First-principles data

P21/c La2SiO5(100) on I4/mmm Ca2ZnN2(001); r²SCAN+rVV10 with HSE06 band edges; valence offset (film less substrate) -3.33 eV; conduction offset (film less substrate) 1.31 eV